crystal	space group	system	theory	remark	result
splitting of chemisorbed CH<sub>3</sub>C(CH)O into adsorbed CH<sub>3</sub>CCH and an oxygen adatom on Si-terminated CoSi<sub>2</sub>(111)	-	-	harmonic transition-state theory on rev-vdW-DF2	this method missed its lab check on barriers	log₁₀ of the forward rate constant k<sub>f</sub> (s⁻¹) at 200 °C -0.9; log₁₀ of the forward rate constant k<sub>f</sub> (s⁻¹) at 300 °C 1.5; log₁₀ of the forward rate constant k<sub>f</sub> (s⁻¹) at 400 °C 3.1; log10 k<sub>b</sub> (s⁻¹ per site, unit coverages) at 300 °C 2.8
reaction Mo(PhEt)2* → Mo(cyclo[C(CHCH3)CHCHCHCHCH])(PhEt)* + H* on Mo(110) precovered with 4.6 CN per nm²	-	1.75 nm² cell, PhEt: ethylbenzene	rev-vdW-DF2	this method missed its lab check on clean surfaces' barriers	transition-state energy relative to the adsorbed reactant 0.53 eV; reverse barrier height, E<sub>b</sub>,rev, from products at infinite separation on the surface 1.04 eV
a-In–Ga–Zn–O with cation ratio In:Ga:Zn = 2:1:3	-	H atom (neighbours Ga at 1.59 Å (which has 3 O), Zn at 1.81 Å (3 O), In at 2.39 Å (4 O); nearest O at 2.58 and 2.65 Å) at an O vacancy holding one H (charge -1; as H on metal; the missing O was bonded to 1 In, 1 Ga and 2 Zn; nearest metals In at 1.9 Å, Ga at 1.9 Å, Zn at 2.4 Å, Zn at 2.4 Å and Zn at 3.4 Å)	HSE06 on r²SCAN geometries	such values missed their lab check, which had only other elements; a learned potential made the glass; it may ionize in a larger cell; metals trap two of the electrons, and in HSE06 such forms are almost never as stable as charge +1	²H quadrupole coupling C_Q (eQV_zz/h) 0.078 MHz; asymmetry parameter of the nuclear quadrupole interaction 0.38
a-In–Ga–Zn–O with cation ratio In:Ga:Zn = 1:4:1	-	Ga atom (neighbours O at 1.84, 1.93, 1.96 and 2.08 Å; H at 1.60 Å; nearest metal Ga at 2.86 Å; 1.6 Å from the defect) at interstitial H (charge -1; as H on metal; nearest metals Ga at 1.6 Å, Ga at 1.7 Å, Ga at 2.9 Å, Ga at 3.1 Å and Ga at 3.2 Å)	HSE06 on r²SCAN geometries	such values missed their lab check; a learned potential made the glass; usually not the lowest form at this charge	⁷¹Ga NMR quadrupolar coupling parameter C_Q -16.5 MHz; asymmetry parameter of the nuclear quadrupole interaction 0.17
cyclo-CH<sub>2</sub>CH<sub>2</sub>CH<sub>2</sub>CH<sub>2</sub>CH_ads at the Cu(111) surface	-	-	r²SCAN+rVV10//rev-vdW-DF2	the same calculation in rev-vdW-DF2 missed its lab check	formation energy (reference species: CH<sub>4</sub>(g), H<sub>2</sub>(g)) 4.50 eV
isolated Ca adatom on R-3m-phase CaSi<sub>2</sub>(0001) with Si surface termination	-	without reconstruction, thermodynamically most stable termination	DFT-PBEsol	not checked against measurements; this ideal face wouldn't be stable in equilibrium	effective formation energy (stoichiometric bulk reference, 300 °C) 0.20 eV
(101) face of alpha-cristobalite SiO<sub>2</sub> carrying 4.9 hydroxyls per square nanometre as single silanols	-	Hf atom (in C12H16HfN; bonded to N and 10 C, and to O of the surface) of the adsorbed product of the step O-Hf(MeCp)2(OMe)* + NH3 → O-Hf(MeCp)2(NH2)* + MeOH (earlier: Hf(MeCp)2Me(OMe) binds at O-H and loses Me as CH4), adsorbate coverage of 0.61 per nm²	PBEsol ΔSCF on r²SCAN+rVV10 geometries	its lab check passed, but had no case like this; its calibration, in a metal, may not carry over; the product may have lower forms; less sure for a transition metal in a compound	Hf 4f7/2 binding energy (referenced to the vacuum level of the adsorbate-free surface, calibrated to one measured line) 21.33 eV
w-Al<sub>0.75</sub>Sc<sub>0.25</sub>N with 6.25% Ge and 2.08% compensating vacancies on the cation sublattice	-	0 GPa, Al<sub>32</sub>Sc<sub>12</sub>Ge<sub>3</sub>N<sub>48</sub> quasirandom supercell, single configuration, one polar domain	r²SCAN+rVV10	not checked against measurements	piezoelectric stress coefficient e<sub>33</sub> 2.16 C/m2; piezoelectric stress coefficient e<sub>31</sub> -0.57 C/m2; piezoelectric stress coefficient e<sub>15</sub> -0.29 C/m2; piezoelectric stress constant e<sub>31</sub>,f of a clamped thin film -1.61 C/m2
amorphous InGaZnO4 (cooled at 270 K/ps)	-	O atom (bonded to 2 Ga and 1 Zn at 1.83 to 2.02 Å), defect-free, quenched sample 7	HSE06 on r²SCAN geometries	such values missed their lab check; a learned potential made the glass	¹⁷O quadrupole coupling constant (C_Q) 4.83 MHz
a-In–Ga–Zn–O with cation ratio In:Ga:Zn = 1:1:4	-	O atom (bonded to 1 In and 3 Zn at 1.94 to 2.20 Å) (the higher in coupling of 2 such), quenched sample no. 1, free of defects	DFT-r2SCAN	such values missed their lab check; a learned potential made the glass	¹⁷O quadrupole coupling constant (C_Q) 2.63 MHz; asymmetry parameter of the nuclear quadrupole interaction 0.81
clean amorphous HfO<sub>2</sub> surface	-	etch step CHF3(g) → CF2 (near the surface, with no covalent bond to it) + F (on 1 Hf) + H (on 1 O) (CHF3 breaking its C-F bond), in-plane supercell area: 1.19 nm2	r²SCAN+rVV10	not checked against measurements; one patch of a glass that a learned potential made	ΔE‡ relative to the adsorbed state 0.56 eV; E<sub>TS</sub> − E<sub>separated</sub> reactants -0.31 eV; reverse reaction barrier 0.24 eV
gaseous MoCl4(PMe3)	-	name: tetrachloro(trimethylphosphine)molybdenum	B2GP-PLYP-D3(BJ)//ωB97X-D3(BJ)	the singlet is spin-contaminated, so the true gap is probably about twice this	E<sub>el</sub>(S = 0) − E<sub>el</sub>(S = 1) 0.35 eV
gas-phase dissociative electron attachment e⁻ + SiH(NEt2) → Si(NEt2)⁻ + H	-	-	ωB97M-V//ωB97X-D3(BJ)	not checked against measurements; a ground state's spin is unsure	E<sub>th</sub> (thermochemical, 0 K) 3.20 eV
SiH2F2 adsorbed on Co/Si-terminated CoSi(100)	-	-	r²SCAN+rVV10//rev-vdW-DF2	the same calculation in rev-vdW-DF2 missed its lab check; some starts fell apart, so it may be short-lived; the slab's lower magnetic state isn't used	adsorption energy (negative values indicate binding) -1.45 eV; formation energy w.r.t. HF(g) + SiH<sub>4</sub>(g) + H<sub>2</sub>(g) -4.05 eV
gaseous MnCl⁺	-	sextet, cation of: manganese monochloride	ωB97X-D3(BJ)	-	Mn partial atomic charge (Hirshfeld) 1.07 e; Cl partial atomic charge (Hirshfeld) -0.07 e; Hirshfeld spin population on the Mn atom 4.79; Hirshfeld spin population on the Cl atom 0.21
silicon	Fd-3m, #227	aluminum interstitial at the extrinsic Frank partial, Burgers vector 1/3⟨111⟩, line along ⟨110⟩, fault plane (111), core structure: 5/7 ring, with every atom fourfold, one defect per 15.4 Å of line	DFT-r2SCAN	this method missed its lab check	defect–dislocation binding energy at midgap E<sub>F</sub>, q = -1 at the core and q = +1 in the bulk, positive for attraction 1.52 eV; defect–dislocation interaction energy at defect charge q = +1, with attraction counted as positive 1.32 eV
first transition state in the aqueous cleavage of the Si-N bond of Si(OH)3-NHSiH3 (a cluster model of silicon nitride) by F⁻	-	no further explicit waters, etchant at 1 mol/L, associative path; at this point: Si-F forms	B3LYP-D4/C-PCM	-	silicon–nitrogen separation along the bond to the leaving group 1.713 Å; magnitude of the imaginary frequency ν‡ 161 cm^-1; interatomic distance r(Si-F) for the developing bond 2.388 Å; entering group–reaction centre–leaving group angle 82 degrees
the gas-phase dissociative ionization e⁻ + 4-NCC6H4NH2 → C7H4N⁺ (SMILES N#Cc1cc[c]cc1) + NH2 + 2 e⁻	-	parent molecule: 4-aminobenzonitrile	CCSD(T)//ωB97X-D3(BJ)	-	E<sub>th</sub> (thermochemical, 0 K) 13.37 eV
a-Ga<sub>2</sub>O<sub>3</sub>	-	Ga atom (bonded to 5 O; 3.88 Å from the defect) at interstitial H (charge +1; as a hydroxyl; nearest metals Ga at 2.4 Å, Ga at 2.5 Å, Ga at 2.6 Å, Ga at 2.7 Å and Ga at 3.2 Å)	DFT-r2SCAN	such values missed their lab check; a learned potential made the glass	⁷¹Ga NMR quadrupolar coupling parameter C_Q -24.0 MHz; asymmetry parameter of the nuclear quadrupole interaction 0.38
SiH<sub>2</sub>N(C(CH<sub>3</sub>)(NCH(CH<sub>3</sub>)<sub>2</sub>))(CH(CH<sub>3</sub>)<sub>2</sub>) on Si-terminated NiSi<sub>2</sub>(111)	-	-	RPBE//rev-vdW-DF2	the same calculation in rev-vdW-DF2 missed its lab check	formation energy (gas-phase reference states: CH<sub>4</sub>, NH<sub>3</sub>, SiH<sub>4</sub>, H<sub>2</sub>) 8.65 eV
gas-phase reaction Ru(dmp)3 → Ru(dmp)2 + dmp	-	dmp: 3-dimethylaminopropyl	a collision-limit estimate on PBE0-D3(BJ)	not checked against measurements	common logarithm of an upper bound on the high-pressure-limit rate constant in s⁻¹ at 200 °C 0.0; common logarithm of an upper bound on the high-pressure-limit rate constant in s⁻¹ at 300 °C 3.7; common logarithm of an upper bound on the high-pressure-limit rate constant in s⁻¹ at 400 °C 6.3
amorphous InZnO_x (In/Zn = 1/2)	-	Zn atom (neighbours O at 1.91, 2.00, 2.10 and 2.11 Å; H at 1.80 Å; nearest metal In at 3.05 Å; 1.8 Å from the defect) at interstitial H (charge 0; as H on metal; nearest metals Zn at 1.7 Å, Zn at 1.8 Å, Zn at 2.5 Å, Zn at 3.1 Å and In at 3.3 Å)	LAK on r²SCAN geometries	a learned potential made the glass; the structure isn't a minimum in HSE06; this form is never the stable one in HSE06	s-projected atomic spin population (PAW sphere) -0.008 electrons; p-electron spin moment of the atom within its PAW sphere -0.006 electrons; atomic d spin population ρ<sub>d</sub> within the PAW radius 0.067 electrons
nickel monosilicide	Pnma, #62	Sn dopant on a Ni site (SnNi)	DFT-r2SCAN	not checked against measurements	formation energy above that of the most favorable Sn site, at the Ni-rich extreme where the formation energy of a native defect falls to zero 4.46 eV; formation energy above that of the most favorable Sn site, at the Si-rich extreme where the formation energy of a native defect falls to zero 0.25 eV; ΔE<sub>f</sub> relative to the most stable Sn site (midpoint chemical potentials) 2.35 eV
gas-phase reaction RuO4 + Si(OH)(OSiH3)3 → RuO3(OSi(OSiH3)3)(OH)	-	second reactant: a molecular model of a lone silanol; surface modeled: silica	transition-state theory with Eckart tunneling on PBE0-D3(BJ)//ωB97X-D3(BJ)	not checked against measurements	log10 rate constant (cm3 molecule-1 s-1, 100 °C, high-P limit) -30.4; log10 rate constant (cm3 molecule-1 s-1, 200 °C, high-P limit) -27.2; log10 rate constant (cm3 molecule-1 s-1, 300 °C, high-P limit) -25.2; log10 rate constant (cm3 molecule-1 s-1, 400 °C, high-P limit) -23.7